DFT results

HSE06+D3(BJ) gives 2Ha-tantalum diselenide a density of states within about 0.4 eV of the Fermi level of 0.538 states/eV per atom.

r²SCAN+SOC gives Mg_Hf (4-fold site) in Hf3Si2 in #127 (1 of 24 replaced) a density of states within about 0.4 eV of the Fermi level of 0.589 states/eV per atom.

optB88-vdW predicts that Cu3SbSe4 in I-42m has a density of states within about 0.4 eV of the Fermi level of 0.381 states/eV per atom.

r²SCAN+SOC predicts that a neutral Ir interstitial in Ba4Sr5Ir in I4/mmm (30-atom cell) has a density of states within about 0.4 eV of the Fermi level of 1.025 states/eV per atom.

HSE06 hybrid DFT gives Ir3Rh2 in #139 a density of states within about 0.4 eV of the Fermi level of 0.844 states/eV per atom.

r2SCAN meta-GGA predicts that neutral V_La in La2Ni2Sn in #127 (30-atom supercell) has a density of states within about 0.4 eV of the Fermi level of 0.690 states/eV per atom.

r2SCAN meta-GGA predicts that K2MgCoH6 in #147 has a density of states within about 0.4 eV of the Fermi level of 0.280 states/eV per atom.

r2SCAN meta-GGA predicts that Bi_P in orthorhombic tungsten phosphide (1 of 16 replaced) has a density of states within about 0.4 eV of the Fermi level of 0.470 states/eV per atom.

HSE06 hybrid DFT gives Cl_Te (site 1 of 7) in TiMo3STe7 in #6 (1 of 14 replaced) a density of states within about 0.4 eV of the Fermi level of 0.412 states/eV per atom.

DFT (PBEsol) predicts that Y2Nb16C9 in #160 (large pair separation) has a density of states within about 0.4 eV of the Fermi level of 0.626 states/eV per atom and an interaction energy of the pair (negative for attraction) of -0.136 eV.

TM predicts that Zr_Pt in MnP-type platinum silicide (doped with 12.5% zirconium) has a density of states within about 0.4 eV of the Fermi level of 0.385 states/eV per atom.

HSE06 hybrid DFT predicts that Ru substituting for Pd in PdTe2 in P-3m1 (1 in 9) has a density of states within about 0.4 eV of the Fermi level of 0.329 states/eV per atom.